Simulation summary

[r2SCAN ΔSCF] InGaZnO4 in a low-density amorphous state at 4.75 g/cm³, nearest metal to an H on metal at interstitial H (charge -1) (remark: not checked against measurements; a learned potential made the glass; without the cell's charged background, about 0.2 eV higher per unit of positive charge; some sites aren't minima in HSE06; some sites include a lasting rearrangement of the glass; most sites probably have a lower form): core-level In 3d binding-energy shift (relative to its element's mean in the defect-free film, lowest of 10 sites where that is In) = -0.59 eV, core-level In 3d binding-energy shift (relative to its element's mean in the defect-free film, highest of 10 sites where that is In) = 0.47 eV, core-level In 3d binding-energy shift (relative to its element's mean in the defect-free film, mean over the 6 sites where it's bonded to 4 O and 1 H) = -0.22 eV, core-level In 3d binding-energy shift (relative to its element's mean in the defect-free film, mean over the 3 sites where it's bonded to 5 O and 1 H) = -0.11 eV
[HSE06 ΔSCF on r2SCAN geometries] amorphous In-Ga-Zn oxide (In:Ga:Zn = 2:1:1), In atom (with a share of the trapped electrons; neighbours O at 2.11, 2.18, 2.26 and 2.40 Å; nearest metal In at 3.18 Å; 1.63 Å from the defect) at an O vacancy (charge 0; the missing O was bonded to 2 In and 1 Ga; nearest metals In at 1.6 Å, In at 1.8 Å, In at 2.7 Å, Ga at 2.8 Å and Ga at 3.4 Å) (remark: not checked against measurements; a learned potential made the glass): core-level In 3d binding-energy shift (relative to its element's mean in the defect-free film) = -0.27 eV